a-GeS2, reaction Ge-S + H2 → Ge-H + H-S of one molecule with one Ge-S bond, in the product state after cleavage of one typical Ge–S bond (length 2.22 Å, Ge–S–Ge angle 106°, Ge center bound to 4 S, departing S to 2 Ge) / r²SCAN+rVV10 (remark: a learned potential made the glass) / d(Ge–S) between the attacked and leaving atoms: 3.37 angstrom / Ge···H separation of the attacked centre and the guest molecule's attacking atom: 1.52 angstrom / H–H separation between the attacking and transferring atoms of the molecule: 2.66 angstrom / S(leaving)–H(transferred) distance: 1.35 angstrom